{"formula": "amorphous SiO2 with 4.1 OH per nm²", "case": "band of the O-C stretch of CH3 bonded to O (3 modes per cell) at the reacting site after the step O-H* + Si(nPr)(OMe)3 → O-Si(nPr)(OMe)2* + MeOH, 1.5 nm² cell", "xc": "rev-vdW-DF2", "remark": "one small patch, and a learned potential made the glass; the product may have lower forms", "mean length of the stretching bonds [Å]": 1.444}